formula; system; theory; remark; result
chlorine-passivated silicon (001) 2×1 surface at −1.5% strain parallel to the surface; reaction SiCl2(g) + Cl* → SiCl3* (insertion in a surface bond) at a surface Si atom, 2.29 nm² cell; HSE06-D3(BJ)//r2SCAN+rVV10; not checked against measurements; "adsorption energy before reaction (negative if bound) -0.38 eV; reaction energy (from the separated reactants to the product) -1.64 eV"
bare a-HfO₂; ligand transfer O* + NbF5 → O-NbF4* + F*, which hands F to a top Hf atom (originally bonded to 5 O), 1.19 nm² cell; RPBE//r2SCAN+rVV10; "not checked against measurements; a ligand has nearly transferred in the adsorbed state; one patch of a glass that a learned potential made"; adsorption energy before reaction (negative if bound) -1.67 eV
Ge(110), with one H on each top Ge atom; etch step (*Ge)(*GeH)2GeF + H2O(g) → (*Ge)(*GeH)GeF(OH) + *GeH2 (H2O breaking the Ge-Ge chain bond), 1.36 nm² cell; r2SCAN+rVV10; not checked against measurements; "adsorption energy before reaction (negative if bound) -0.32 eV; reaction energy (from the separated reactants to the product) 0.67 eV"
otherwise H-saturated Si(001)(2×1) containing rebonded SB steps; "reaction SiH2Cl2(g) → SiHCl2* + H* (dissociative adsorption; SiHCl2 goes to the Ge atom and H to the Si atom) at two neighbouring rebonded atoms at a step's foot (bare Si and bare Ge), 4.73 nm² cell"; HSE06-D3(BJ)//r2SCAN+rVV10; not checked against measurements; "adsorption energy before reaction (negative if bound) -0.55 eV; reaction energy (from the separated reactants to the product) -2.64 eV"
bare monoclinic ZrO2(-111); ligand transfer O* + SOCl2 → O-SOCl* + Cl*, which hands Cl to a top Zr atom (originally bonded to 6 O), 1.33 nm² cell; ωB97M-V//r2SCAN+rVV10; not checked against measurements; adsorption energy before reaction (negative if bound) -1.20 eV
α-cristobalite SiO2(101) with 4.9 single silanols per nm²; "reaction O-H* + Si2Cl6 → O-Si(SiCl3)Cl2* + HCl (first ligand exchange; SiCl3 = trichlorosilyl), 1.63 nm² cell"; ωB97M-V//r2SCAN+rVV10; not checked against measurements; "adsorption energy before reaction (negative if bound) -0.66 eV; reaction energy (from the separated reactants to the separated products) -0.64 eV; reaction energy (from the separated reactants to the adsorbed products, before desorption) -0.83 eV; desorption energy of the gaseous product 0.19 eV"
clean GaN(10-10) surface; "reaction NH3(g) → NH2* + H* (dissociative adsorption; NH2 goes to the Al atom and H to the N atom) at two bonded surface atoms (bare Al and bare N), 1.32 nm² cell"; ωB97M-V//r2SCAN+rVV10; not checked against measurements; adsorption energy before reaction (negative if bound) -1.94 eV
CuCl₂(001); ligand transfer Cl* + Al(CH3)3 → CH3* + AlCl(CH3)2, which hands CH3 to a top Cu atom (originally bonded to 4 Cl), 1.67 nm² cell; HSE06-D3(BJ)//r2SCAN+rVV10; "not checked against measurements; a lower magnetic state may exist; its electronic state is in doubt"; "adsorption energy before reaction (negative if bound) -0.52 eV; reaction energy (from the separated reactants to the separated products) 0.37 eV; reaction energy (from the separated reactants to the adsorbed products, before desorption) 0.31 eV; desorption energy of the gaseous product 0.06 eV"
β-phase Si₃N₄(10-10) with surface group densities of 4.5 nm⁻² (NH₂) and 4.5 nm⁻² (NH); reaction N-H* + HfCl4 → N-HfCl3* + HCl (first ligand exchange), 1.32 nm² cell; rev-vdW-DF2//r2SCAN+rVV10; not checked against measurements; "adsorption energy before reaction (negative if bound) -1.86 eV; reaction energy (from the separated reactants to the separated products) -0.42 eV; reaction energy (from the separated reactants to the separated products, at the best site found) -0.62 eV; reaction energy (from the separated reactants to the adsorbed products, before desorption) -1.81 eV; desorption energy of the gaseous product 1.39 eV"
bare (001) face of GaAs with the β-type centered (4×4) reconstruction; reaction Zn(CH3)2(g) → ZnCH3* + CH3* (dissociative adsorption) at the two atoms of one dimer (bare As and bare As), the dimer is the middle one of its block, 1.28 nm² cell; r2SCAN+rVV10; not checked against measurements; adsorption energy before reaction (negative if bound) -0.51 eV
hydroxylated α-Al2O3(0001), with 15.3 bridging OH per nm²; reaction O-H* + Si2H6 → O-SiH3* + SiH4 (first ligand exchange), 1.37 nm² cell; ωB97M-V//r2SCAN+rVV10; not checked against measurements; "adsorption energy before reaction (negative if bound) -0.43 eV; reaction energy (from the separated reactants to the separated products) 0.54 eV; reaction energy (from the separated reactants to the separated products, at the best site found) -1.24 eV; reaction energy (from the separated reactants to the adsorbed products, before desorption) 0.17 eV; desorption energy of the gaseous product 0.37 eV"
4H-SiC (000-1) surface with the remaining sites H-covered; reaction SiCl4(g) → SiCl3* + Cl* (dissociative adsorption) at two neighbouring top atoms (bare C and bare C), 0.98 nm² cell; r2SCAN+rVV10; not checked against measurements; "adsorption energy before reaction (negative if bound) -0.39 eV; reaction energy (from the separated reactants to the product) -2.49 eV"
wurtzite-type ZnO(10-10), clean surface; ligand transfer O* + Hhfac → O-H* + hfac*, which hands hfac to a top Zn atom (originally bonded to 3 O), 1.34 nm² cell; r2SCAN+rVV10; not checked against measurements; "adsorption energy before reaction (negative if bound) -1.41 eV; reaction energy (from the separated reactants to the product) -2.47 eV; reaction energy (from the separated reactants to the product, in the surface's lowest form found) -2.63 eV"
clean InP(001)-2×4 with mixed dimers; "reaction In(CH3)3(g) → In(CH3)2* + CH3* (dissociative adsorption; In(CH3)2 goes to the P atom and CH3 to the In atom) at the two atoms of one dimer (bare In and bare P), 2.77 nm² cell"; r2SCAN+rVV10; not checked against measurements; "adsorption energy before reaction (negative if bound) -0.95 eV; reaction energy (from the separated reactants to the product) -1.38 eV"
monolayer WS2; etch step ClF3(g) → ClF2 (near the surface, with no covalent bond to it) + F (on 1 S), where the ClF2 is held as an anion (ClF3 breaking its Cl-F bond), 1.39 nm² cell; rev-vdW-DF2//r2SCAN+rVV10; not checked against measurements; "adsorption energy before reaction (negative if bound) -0.40 eV; reaction energy (from the separated reactants to the product) -0.33 eV"